DFT results

RPBE predicts that interstitial C in a bcc Mo Σ27 (1 -4 1)/(-11 -4 5) asymmetric GB with 35.4° misorientation (site ranked 28 of 67 by stability with a machine-learned interatomic potential (1 = most stable), 0.79 solute atoms/nm²) (remark: not checked against measurements) has an energy change on moving the solute from its most stable site in bulk Mo to this site (negative if bound) of -1.04 eV.